1. (11-20) KLiS surface [P6_3/mmc, No. 194], 4.2 Å film: r2SCAN+D3(BJ)-ATM IP 3.74 eV
2. Hf3TiS4Se4, two-dimensional crystal: r2SCAN+rVV10 IP 6.06 eV
3. Li3UO4 [I4/mmm], (100) surface, 11.1 Å film: HSE (remark: doubtful: the result may owe much to the strain of another method's geometry) IP 3.26 eV
4. Pb2Sn2SSe3 [P4mm], (110) surface, 6.0 Å film: sX-LDA IP 4.47 eV
5. (100) NbAsO5 surface [P4/n, No. 85], 16.5 Å film: MS0 IP 7.98 eV
6. (111) Rb2ZrBr6 surface [Fm-3m, No. 225], 18.4 Å film: LDA IP 6.51 eV
7. (100) MgCu2SiSe4 surface [I-42m, No. 121], 11.3 Å film: GGA-PBEsol IP 5.71 eV
8. (11-20) CdCN2 surface [R-3m, No. 166], 8.8 Å film: sX-LDA IP 5.66 eV
9. (010) MgZnS2 surface [Pnma, No. 62], 3.7 Å film: HSE (remark: doubtful: the cells may differ in a second way, such as a distortion that only some of them made, so their differences needn't come from the stated change) IP 7.17 eV
10. Mg2SSe [Pmmn], (100) surface, 9.4 Å film: r²SCAN IP 5.11 eV
11. FePb2C6N6 [P-3, No. 147], two-dimensional crystal, 2 layers: rVV10 IP 4.34 eV
12. Pb2CdSe3 [P-3m1], (10-10) surface, 7.3 Å film: GGA-PBEsol IP 4.87 eV